Calculated properties

Compound	Symmetry	System	Functional	Remark	Result	experiment
Sc₂RuNi	Fm3̄m, #225	-	TM	-	density of electronic states g(E) within roughly 0.4 eV on either side of the Fermi level 0.449 states/eV per atom	-
Mo₅CuAl₂	P4̄m2, #115	neutral Cu-on-Al antisite, 32-site supercell	HSEsol	-	density of electronic states g(E) within roughly 0.4 eV on either side of the Fermi level 0.432 states/eV per atom	-
PtS₂Cl₂	C2/m, #12	sheet, 1-layer slab	SevenNet-l3i5+D3(BJ) (machine-learned potential)	-	cleavage energy E_cl 0.23 J/m^2	-
Nb₂CuAl₃	R3̄m, #166	-	HSE06	-	calculated E_LUMO − E_HOMO 0.000 eV	-
NiAl₂	C2/m, #12	(100) facet, 19.3 Å slab	MACE-MPA-0 (machine-learned potential)	-	surface formation energy 1.05 J/m^2	-
Mg₂Sn₂GeO₈	C2/m, #12	(100) facet, 10.0 Å slab	HISS	-	E_vac − E_CBM 2.85 eV	-
Sc₃GeN	P4/mbm, #127	(100) facet, 9.1 Å slab	HSE06	-	work function 2.59 eV	-
KLaGeS4	P21	-	PBEsol0	-	calculated largest E_g near the Fermi energy 4.147 eV; calculated E_LUMO − E_HOMO 4.147 eV	band gap = 3.4 eV (monoclinic)
RuAl₂	I4/mmm, #139	(101) facet, 11.7 Å slab	LDA	doubtful: it includes the strain energy of another functional's geometry	surface formation energy 2.54 J/m^2	-
Bi₂OS₂	Cmc2₁, #36	neutral Bi vacancy (4-fold site), 30-atom supercell, referenced to the pure elements	HSE06	doubtful: it includes the strain energy of another functional's geometry	formation energy E_f 3.59 eV	-
FeCoPt	I4mm, #107	(100) facet, 5.3 Å slab	HSE12s	-	density of electronic states g(E) within roughly 0.2 eV on either side of the Fermi level 0.345 states/eV per atom; degree of spin polarisation around E_F -22.21 %; max. atomic spin moment m_s 3.662 Bohr magnetons	-
Cd₃STe₂	P3m1, #156	(112̄0) facet, 8.9 Å slab	HSE06	-	E_vac − E_VBM 5.98 eV	-
Sc4Pt2AuAg	R-3m	(11-20) surface, 4.7 Å film	PBEsol	-	density of electronic states g(E) within roughly 0.2 eV on either side of the Fermi level 0.940 states/eV per atom	-
MgCuO₂	Cmme, #67	Ag substituting for Cu, 1-in-8 replacement	PET-MAD-S 1.6 (machine-learned potential)	-	substitutional energy 1.49 eV	-
L12 MnPt₃	-	Ga substituting for Mn, 1-in-8 replacement	HSE06	doubtful: it includes the strain energy of another functional's geometry	substitutional energy 0.19 eV	-
InPd₄Sb₃	Imm2, #44	(010) facet, 16.8 Å slab	PBEsol	-	work function 4.78 eV	-